LAK on r2SCAN geometries run on amorphous Ga-Zn-O with Ga:Zn = 5:1, Ga atom (bonded to 4 O at 1.82 to 1.84 Å), sample 5, generated by quenching, no defect introduced (remark: such values missed their lab check; a learned potential made the glass; the sign means little, as η is near 1) finished: ⁷¹Ga quadrupole coupling C_Q (eQV_zz/h) = -7.8 MHz
HSE06 on r2SCAN geometries run on a-InGaZnO (In:Ga:Zn = 2:3:1), Ga atom (bonded to 4 O; 3.84 Å from the defect) at an O vacancy holding one H (charge -1; as H on metal; the missing O was bonded to 1 In and 2 Ga; nearest metals In at 1.8 Å, Ga at 1.8 Å, Ga at 2.4 Å, Zn at 2.8 Å and In at 2.9 Å) (remark: such values missed their lab check; a learned potential made the glass; metals trap two of the electrons, and in HSE06 such forms are almost never as stable as charge +1) finished: ⁷¹Ga quadrupole coupling C_Q (eQV_zz/h) = 9.4 MHz
HSE06 on r2SCAN geometries run on amorphous In-Ga oxide (In:Ga = 1:5), Ga atom (bonded to 4 O; to 5 O without the defect; 2.56 Å from the defect) at an O vacancy (charge +2; the missing O was bonded to 3 Ga; nearest metals Ga at 2.2 Å, Ga at 2.6 Å, Ga at 2.9 Å, Ga at 3.1 Å and Ga at 3.1 Å) (remark: such values missed their lab check; a learned potential made the glass) finished: ⁷¹Ga quadrupole coupling C_Q (eQV_zz/h) = -20.8 MHz
r²SCAN run on amorphous In-Ga-Zn oxide (In:Ga:Zn = 1:3:2), Ga atom (bonded to 4 O; 3.04 Å from the defect) at an O vacancy (charge 0; the missing O was bonded to 1 In and 2 Ga; nearest metals Ga at 1.6 Å, Ga at 1.8 Å, In at 2.5 Å, Ga at 3.0 Å and Zn at 3.2 Å) (remark: such values missed their lab check; a learned potential made the glass) finished: ⁷¹Ga quadrupole coupling C_Q (eQV_zz/h) = 18.6 MHz, electric field gradient asymmetry parameter = 0.59